{"formula": "Hf₃Cu₄Si₂", "sg": "P-62m", "xc": "GGA-PBEsol", "DOS within ~0.4 eV of E_F [states/eV per atom]": 0.336}